compound; case; functional; remark; (+/0) donor level below the conduction band [eV]; (0/−) acceptor level below the conduction band [eV]; (+/0) donor level above the valence band [eV]; (0/−) acceptor level above the valence band [eV]
N_O in low-density a-InGaZnO4 (5.53 g/cm³); O site, original bond lengths 1.98 Å (Zn) and 2.15, 2.40, 2.40 Å (In); DD-PBE0; "a learned potential made the glass; not checked against measurements, and a related check on crystals missed; a single hole may be bound too weakly; one site in one model"; 0.48; 1.07; 3.20; 2.60